amorphous InGaZnO₄ quenched at 3 K/ps, In atom (with a share of the trapped electrons; neighbours O at 2.10, 2.19, 2.22 and 2.27 Å; nearest metal Ga at 2.71 Å; 1.64 Å from the defect) at an O vacancy holding one H (charge -1; as H on metal; the missing O was bonded to 1 In and 2 Ga; nearest metals Ga at 1.6 Å, In at 1.6 Å, Ga at 2.2 Å, In at 3.1 Å and Ga at 3.6 Å) by r²SCAN (remark: such values missed their lab check, which had only other elements; a learned potential made the glass; metals trap two of the electrons, and in HSE06 such forms are almost never as stable as charge +1) => ¹¹⁵In nuclear quadrupole coupling constant (C_Q) -138 MHz, electric-field-gradient (EFG) asymmetry η 0.77